Computed values

[r2SCAN+U] LiInUBr6 (P-31c): valence-band effective DOS at room temperature = 8.6e+18 cm^-3, valence-band separation E_v1 − E_v2 within the VBM spin channel = 0.23 eV, energy distance to the opposite-spin VBM = 0.21 eV
[r2SCAN+rVV10] Sb3Te2S8 (C2/m, monoclinic): 5s-projected electron count per Sb site in the occupied bands = 1.9, band center ε_5s − E_F of occupied Sb states = -9.04 eV, 5p-projected electron count per Sb site in the occupied bands = 2.4, 5s-projected electron count per Te site in the occupied bands = 1.9, band center ε_5s − E_F of occupied Te states = -12.56 eV, 5p-projected electron count per Te site in the occupied bands = 3.2
[r2SCAN+rVV10] C21H14O2Se (P1, triclinic): Se-site V_zz = -60.1 ×10²¹ V/m², asymmetry parameter η of the Se EFG tensor = 0.55
[r²SCAN] Zr2As2SeS (Imm2, orthorhombic): color coordinate L* = 73, CIE 1976 a* coordinate = -1, CIE b* = 4, chroma (C*_ab) = 4
[r²SCAN] Sc2Au4Al3 (Cmce, orthorhombic): Im ε_inter at ħω = 3 eV = 13, Im ε_inter at ħω = 5 eV = 7.9
[r²SCAN] CaLa3 (P4/mmm): density of states at the Fermi level = 1.19 per eV per atom
[r²SCAN] Mn2RhSi (I-4m2, tetragonal): Rh-site V_zz = 3.62 ×10²¹ V/m², asymmetry parameter η of the Rh EFG tensor = 0.40, Si-site V_zz = 1.24 ×10²¹ V/m², asymmetry parameter η of the Si EFG tensor = 0.72
[r²SCAN] CuAsTe (Pnma, orthorhombic): second-order elastic constant C44 = 31.5 GPa, second-order elastic constant C55 = 34.2 GPa, second-order elastic constant C66 = 16.3 GPa